First-principles data

crystal, symmetry, case, method, remark, result
MgPd3Cu2, -, "slab model of the (10-10) surface, film thickness ~7 Å, {211}-oriented with respect to the parent cubic axes, Au in place of the outermost Cu", DFT-LDA, -, work function 5.30 eV
BaGe3, "I4/mmm, No. 139", "La(Ba) center (12-fold site), 1 out of 8", DFT (r2SCAN), -, substitution energy -0.54 eV
BaCrSn2F8, "P-1, No. 2", -, LDA+U, -, largest spin moment on one atom 3.716 μB
SiBiTe3, -, "Si(Bi)^{×} center in a sheet, 30-site supercell", hybrid DFT (HSE06), -, electron affinity 4.94 eV
Pd3Au3Ag3InSn5, R3, -, DFT (r2SCAN), -, density of states within about 0.4 eV of the Fermi level 0.278 states/eV per atom
Cr4VTe8, "P-3m1, No. 164", "Bi(Te) center (3-fold site), 1 out of 16", MS-B86bl, doubtful, net spin moment of the cell 27.9 μB
Nb4AuSiC2, P-6m2, -, DFT (r2SCAN), -, energy of formation -0.56 eV/atom
BaCu2GaSe4, "I-42m, No. 121", "Ga(Se)^{×} center, 32-site supercell", HISS, -, density of states within about 0.4 eV of the Fermi level 0.200 states/eV per atom
wurtzite ZnO, P63mc, "Pt substituting for Zn, 1 in 18", DFT (r2SCAN), -, lattice constant a 3.224 Å; lattice constant c 5.305 Å; mean distance from the doped site to its 4 nearest neighbours 2.170 Å; change in volume per atom 1.088 %
MgScCrS4, "Imma, No. 74", "Ti(Sc) center, 1 out of 4", PET-OMat-S (machine-learned potential), -, substitution energy 1.46 eV
Pd5AgP, "P4/mmm, No. 123", "Hg(Ag) center, 1 out of 4", DFT (PBEsol), -, density of states within about 0.4 eV of the Fermi level 0.531 states/eV per atom
CaPt6B2, "P6/mmm, No. 191", -, hybrid DFT (HSE06), -, density of states within about 0.2 eV of the Fermi level 0.242 states/eV per atom
Ba2CdSb2(100) slab, "Cmc21, No. 36", 7.3 Å thick film, DFT (r2SCAN), -, surface energy 0.70 J/m2
Mg3TiZn8, "P3m1, No. 156", -, DFT (r2SCAN), -, lattice constant a 5.092 Å; lattice constant c 8.346 Å
Zr3Ni4Ge2Si2, "Immm, No. 71", -, hybrid DFT (HSE06), -, energy of formation -0.90 eV/atom
TiMnIrZn(110) slab, "F-43m, No. 216", 8.5 Å thick film, PBEsol+DMFT, -, largest lasting moment of a d shell in the paramagnet 3.597 μB; largest instantaneous moment of a d shell 3.717 μB
Ag12Al5Ga, P-62m, -, PET-OMat-S (machine-learned potential), -, volume 17.0 Å³/atom
Te2As2S, "C2/m, No. 12", -, DFT-LDA, -, shear modulus (Hill average) 25.31 GPa; Young's modulus (Hill average) 62.92 GPa; Poisson's ratio (Hill average) 0.243
Ti2Fe3Pt4(001) slab, "C2/m, No. 12", 15.3 Å thick film, HISS, doubtful, work function 4.22 eV
NaAgTeI6, R3, -, DFT-LDA, doubtful, hole mass (harmonic mean over directions) 1.342 m_e
KFeS3, "R-3m, No. 166", -, DFT (PBEsol), -, shear modulus (Hill average) 14.19 GPa; Young's modulus (Hill average) 37.36 GPa; elastic constant C11 93.50 GPa; elastic constant C12 51.87 GPa; elastic constant C13 16.21 GPa; elastic constant C33 26.99 GPa
PbSn4Se5(100) slab, "C2/m, No. 12", 18.3 Å thick film, DFT-LDA, doubtful: it includes the strain energy of another functional's geometry, surface energy 0.51 J/m2
Ni3Si4(11-20) slab, "R-3m, No. 166", 9.0 Å thick film, hybrid DFT (HSE06), -, work function 4.92 eV
CoSn2, "I4/mcm, No. 140", "Pt(Sn) center, 1 out of 16", DFT (PBEsol), -, substitution energy 0.30 eV
CaSn2Te3(10-10) slab, "P-3m1, No. 164", 11.6 Å thick film, hybrid DFT (HSE06), -, surface energy 0.37 J/m2
VPt3(100) slab, "P21/m, No. 11", 9.4 Å thick film, DFT (PBEsol), -, computed band gap 0.00 eV
YTi2Ir2, I4/mmm, -, SevenNet-l3i5 (machine-learned potential), doubtful: it relaxed to a cell whose proportions differ from the given one's by over 8%, shear modulus (Hill average) 11.70 GPa; Young's modulus (Hill average) 34.11 GPa; elastic constant C11 140.7 GPa; elastic constant C12 121.5 GPa; elastic constant C13 154.6 GPa; elastic constant C33 217.1 GPa
ThCr2Si2-type SrCo2Si2(100) slab, "I4/mmm, No. 139", 3.9 Å thick film, MACE-MPA-0 (machine-learned potential), -, surface energy 1.45 J/m2
Ba5Sr2Ca5, "C2/m, No. 12", "Sc(Sr) center, 1 out of 6", DFT (PBEsol), -, substitution energy 1.05 eV
BeP2, C2/c, "Sc substituting for Be (site 2 of 2), 1 in 8", DFT (PBEsol), -, lattice constant a 10.05 Å; lattice constant b 10.04 Å; lattice constant c 8.051 Å; mean distance from the doped site to its 4 nearest neighbours 2.535 Å; change in volume per atom 2.153 %
Ca6PdBi2(10-10) slab, "P-62m, No. 189", 21.7 Å thick film, DFT (PBEsol), -, surface energy 0.57 J/m2
La4InGa2(10-11) slab, "R-3m, No. 166", 4.5 Å thick film, r2SCAN+SOC, -, density of states within about 0.2 eV of the Fermi level 1.147 states/eV per atom